DFT results

With DFT (r2SCAN), we obtain for Cr substituting for Mn (Cr_Mn) in hexagonal MnPt3 in P63/mmc (25% Cr) a density of states within about 0.4 eV of the Fermi level of 0.932 states/eV per atom, a spin polarisation near the Fermi level of 24.07 %, a net spin moment of the cell of 17.45 μB and a largest spin moment on one atom of 4.093 μB.

Calculations on monoclinic Zr4AsS5 in C2/m with HSE12s yield a density of states within about 0.4 eV of the Fermi level of 0.353 states/eV per atom.

With BEEF-vdW, we obtain for a neutral vacant N site (Va_N) (site 3 of 3) in trigonal Ta4WC2N3 in P3m1 (40-atom cell) a density of states within about 0.4 eV of the Fermi level of 0.377 states/eV per atom.

Calculations on Zn substituting for Mn (site 2 of 2) in CrMn3S6 in R-3 (1 in 9) with hybrid DFT (HSE06) yield a density of states within about 0.4 eV of the Fermi level of 0.205 states/eV per atom, a spin polarisation near the Fermi level of 99.00 %, a net spin moment of the cell of 22 μB and a largest spin moment on one atom of 4.474 μB.

With rev-vdW-DF2, we obtain for I substituting for S (I_S) (site 2 of 2) in trigonal ZrPt2S2Te4 in P3m1 (1 in 8) a density of states within about 0.4 eV of the Fermi level of 0.452 states/eV per atom.

Calculations on tetragonal La2AgSi2 in P4/mbm with r²SCAN+SOC yield a density of states within about 0.4 eV of the Fermi level of 0.536 states/eV per atom.

With hybrid DFT (HSE06), we obtain for tetragonal Ba2SrMgO in P4/mmm a density of states within about 0.4 eV of the Fermi level of 0.657 states/eV per atom.

With SOGGA11, we obtain for Si substituting for Ga in Zr2InGa2 in P4/mbm (25% Si) a density of states within about 0.4 eV of the Fermi level of 0.629 states/eV per atom.

With HSE12s, we obtain for hexagonal Hf6PdIn2 in P-62m a density of states within about 0.4 eV of the Fermi level of 0.694 states/eV per atom.

Calculations on Mg2In2La2PtLi in P1 with DFT (PBEsol) yield a density of states within about 0.4 eV of the Fermi level of 0.603 states/eV per atom.

Calculations on Mo substituting for W (Mo_W) (site 1 of 2) in monoclinic TaW4N5 in Cm (1 in 12) with DFT (r2SCAN) yield a density of states within about 0.4 eV of the Fermi level of 0.451 states/eV per atom.

With DFT (r2SCAN), we obtain for hexagonal BaZnGa in P63/mmc a density of states within about 0.4 eV of the Fermi level of 0.789 states/eV per atom.

With hybrid DFT (HSE06), we obtain for a neutral Si vacancy (3-fold site) in Sc3Si5 in P31m (24-atom cell) a density of states within about 0.4 eV of the Fermi level of 0.295 states/eV per atom.

Calculations on a neutral Sb vacancy (5-fold site) in BaAgCuSb2 in P4/nmm (30-atom cell) with hybrid DFT (HSE06) yield a density of states within about 0.4 eV of the Fermi level of 0.292 states/eV per atom.

With hybrid DFT (HSE06), we obtain for a neutral Ba antisite on the Sc site (Ba_Sc) in trigonal Ba3Sc2TaO9 in P-3m1 (30-atom cell) a density of states within about 0.4 eV of the Fermi level of 0.234 states/eV per atom.

Calculations on CrPd6Zn in Pmmm with HISS yield a density of states within about 0.4 eV of the Fermi level of 0.433 states/eV per atom, a spin polarisation near the Fermi level of -33.04 % and a largest spin moment on one atom of 3.636 μB.

Calculations on Br substituting for N (Br_N) in δ1-MoN (5.56% Br) with BEEF-vdW yield a density of states within about 0.4 eV of the Fermi level of 0.585 states/eV per atom.

With DFT (r2SCAN), we obtain for Al substituting for Fe (Al_Fe) in tetragonal WFe2Ni in P4/mmm (1 in 16) a density of states within about 0.4 eV of the Fermi level of 0.723 states/eV per atom, a spin polarisation near the Fermi level of 10.17 %, a net spin moment of the cell of 15.06 μB and a largest spin moment on one atom of 2.214 μB.

Calculations on Si substituting for Al (Si_Al) (site 2 of 3) in tetragonal La2PtPd3Al4 in P-4m2 (1 in 16) with r²SCAN+rVV10 yield a density of states within about 0.4 eV of the Fermi level of 0.656 states/eV per atom.

With r²SCAN+rVV10, we obtain for a neutral O interstitial in Ba2Au3Si in Pmm2 (24-atom cell) a density of states within about 0.4 eV of the Fermi level of 0.380 states/eV per atom.

With hybrid DFT (HSE06), we obtain for I substituting for Te (I_Te) in rhombohedral AgBiTe2 in R-3m (1 in 14) (remark: doubtful) a density of states within about 0.4 eV of the Fermi level of 0.214 states/eV per atom.

With r²SCAN+rVV10, we obtain for N substituting for S (next to 4 Sc and 2 Sn) in Sc2SnS4 in P4/mmm (6.25% N) a density of states within about 0.4 eV of the Fermi level of 0.265 states/eV per atom.

Calculations on a neutral Zr vacancy (site 1 of 3) in Zr5C4N in C2/m (30-atom cell) with DFT (PBEsol) (remark: doubtful: it relaxed to a cell whose proportions differ from the given one's by over 8%) yield a density of states within about 0.4 eV of the Fermi level of 0.352 states/eV per atom.

With DFT (PBEsol), we obtain for tetragonal CaCu2AlS4 in I-42m a density of states within about 0.4 eV of the Fermi level of 0.329 states/eV per atom.

Calculations on Zn substituting for Pt in WMoPt2 in P4/mmm (1 in 16) with DFT (PBEsol) yield a density of states within about 0.4 eV of the Fermi level of 0.756 states/eV per atom.

Calculations on trigonal Zr2NiAu3Al2 in P3m1 with BEEF-vdW yield a density of states within about 0.4 eV of the Fermi level of 0.519 states/eV per atom.

Calculations on Si substituting for Al (Si_Al) (site 1 of 3) in rhombohedral Mg5Al9 in R-3m (1 in 36) with optB86b-vdW yield a density of states within about 0.4 eV of the Fermi level of 0.415 states/eV per atom.

With DFT (PBEsol), we obtain for tetragonal MoNiAu2 in P4mm a density of states within about 0.4 eV of the Fermi level of 0.688 states/eV per atom.

With hybrid DFT (HSE06), we obtain for Mn substituting for Al (Mn_Al) in 211 MAX phase Nb2AlC (1 in 8) a density of states within about 0.4 eV of the Fermi level of 0.310 states/eV per atom, a spin polarisation near the Fermi level of 2.49 %, a net spin moment of the cell of 4.228 μB and a largest spin moment on one atom of 4.447 μB.

Calculations on a neutral W antisite on the Ta site (W_Ta) in cubic TaNbW2 in Fm-3m (32-atom cell) with BEEF-vdW yield a density of states within about 0.4 eV of the Fermi level of 0.733 states/eV per atom.

Calculations on Zn substituting for Ni (Zn_Ni) in cubic MoPtNi4 in F-43m (1 in 16) with DFT (r2SCAN) yield a density of states within about 0.4 eV of the Fermi level of 0.948 states/eV per atom.

Calculations on TiNb3Mo2Al4 in P1 with MS-B86bl yield a density of states within about 0.4 eV of the Fermi level of 0.703 states/eV per atom.